Compound & Symmetry & Case & experimental value & Method & Remark & Result \\
\hline
Sb$_{2}$AsS$_{2}$ & C2/m & 3 GPa & - & rVV10 & - & lowest optical phonon at the zone centre (negative if imaginary) 36.81 cm⁻¹ \\
ZrTiPd$_{2}$Si$_{4}$ & P4mm & - & - & r2SCAN+SOC & - & density of states within about 0.2 eV of the Fermi level 0.527 states/eV per atom \\
YAlCO & R-3m & - & - & LDA & - & mean electron mass 0.37 m_e \\
MoVB$_{4}$ & Immm & - & - & r2SCAN+SOC & - & energy of formation -0.5 eV/atom \\
Ti$_{3}$HfAl$_{2}$C$_{2}$ & P3m1 & - & - & r2SCAN & - & volume 15 Å³/atom \\
YSc$_{2}$AlN$_{4}$ & R3m & - & - & PBEsol & - & shear modulus (Hill average) 133.8 GPa; Young's modulus (Hill average) 329.9 GPa; elastic constant C11 387.8 GPa; elastic constant C12 125.4 GPa; elastic constant C13 97.78 GPa; elastic constant C33 432.8 GPa \\
La3ZnIn2 & P4/mmm & +0.75% biaxial strain in the (001) plane & - & LDA & - & volume 27 Å³/atom \\
CaZrCo$_{2}$ & P4/mmm & at the lattice parameters of CaZrIr$_{2}$ & - & PBEsol+DMFT & - & largest lasting moment of a d shell in the paramagnet 0.408 μB; largest instantaneous moment of a d shell 1.450 μB; mass enhancement of the quasiparticles 1.874 \\
W3VCN & Imm2 & - & - & PBEsol & - & lowest optical phonon at the zone centre (negative if imaginary) 121.3 cm⁻¹ \\
CsK$_{2}$OI & P4/mmm & - & - & HSE06 & - & energy of formation -1.3 eV/atom \\
Hf$_{4}$AlAsN$_{2}$ & P$\bar{6}$m2 & - & - & PBEsol & - & bulk modulus 172 GPa \\
AuBiS$_{2}$ & R$\bar{3}$m & - & - & r2SCAN+D4 & - & lowest optical phonon at the zone centre (negative if imaginary) 40.71 cm⁻¹; mean electronic relative permittivity 8.780; long-wavelength refractive index (mean over directions) 2.963 \\
ordered Hf$_{0.5}$Zr$_{0.5}$O$_{2}$ & Pmn2$_{1}$ & - & - & r2SCAN & - & calculated smallest direct gap 3.674 eV \\
Y$_{3}$SbBi$_{2}$ & P$\bar{3}$m1 & - & - & r2SCAN & without LO-TO splitting & top optical phonon 177 cm-1 \\
RuPSe & P21/c & on the lattice of RuAsSe & - & PBEsol+DMFT & - & largest lasting moment of a d shell in the paramagnet 0.014 μB; largest instantaneous moment of a d shell 1.447 μB \\
VAl & Cmmm & - & - & PET-MAD-S 1.6 (machine-learned potential) & - & volume 14 Å³/atom \\
Ti$_{2}$SnC & R3m & at the lattice parameters of Ti$_{2}$GaC & - & HSE06 & without LO-TO splitting & top optical phonon 690 cm-1 \\
KTlCu$_{4}$Nb$_{2}$S$_{8}$ & Pm & ε$_{biax}$ = -1% in the (100) plane & - & PBEsol & - & mean electronic relative permittivity 6.704; long-wavelength refractive index (mean over directions) 2.589 \\
SrRhGa & P4/nmm & - & - & LDA & - & lowest optical phonon at the zone centre (negative if imaginary) 97.74 cm⁻¹ \\
TaWMo2Si8 & Pmmm & - & - & LDA & - & density of states within about 0.4 eV of the Fermi level 0.221 states/eV per atom \\
Nb$_{4}$Co$_{3}$Ir & I4/mmm & - & - & PBEsol & - & energy of formation -0.2 eV/atom \\
LaAg$_{3}$Ga & I4mm & - & - & PBEsol & - & phonon-limited resistivity at 300 K 32 μΩ cm \\
H$_{4}$PbNCl$_{3}$ & R3 & strained +1.12% in shear between [1$\bar{1}$00] and [0001] & - & DD-RSH-CAM & - & calculated band gap 4.5 eV \\
YZrAg$_{4}$ & Cmmm & - & - & PBEsol & - & energy of formation -0.2 eV/atom \\
Ga$_{2}$AlP$_{2}$N & Imm2 & - & - & HSE06 & doubtful: it includes the strain energy of another functional's geometry & energy of formation -0.6 eV/atom \\
Zr$_{2}$RuZn$_{2}$ & I4/mmm & - & - & HSE06 & doubtful: it includes the strain energy of another functional's geometry & energy of formation -0.4 eV/atom \\
Nb$_{5}$Cr & Cmmm & - & - & LDA & - & density of states within about 0.4 eV of the Fermi level 1.263 states/eV per atom \\
MgInGa$_{4}$S$_{8}$ & F$\bar{4}$3m & uniaxially strained by -3% along [111], zero transverse strain & - & PBEsol & - & density of states within about 0.4 eV of the Fermi level 0.171 states/eV per atom; energy relative to the unstrained cell 6.783 meV/atom; uniaxial stress, positive in tension -3.717 GPa \\
t-ZrO$_{2}$ & - & - & ZrO2 (baddeleyite, P21/c): formation enthalpy = -1097.5 kJ/mol (298.15 K) & PBEsol & doubtful & energy of formation -3.5 eV/atom \\
Fe3Cu3Sb2As & P-6 & - & - & MS0 & not the ground state & net moment 1.0 μB/atom \\
NbW2C2 & R-3m & - & - & PBEsol & - & bulk modulus 331 GPa \\
AlBNAs & Pmm2 & - & - & HSE06 & - & energy of formation -0.2 eV/atom \\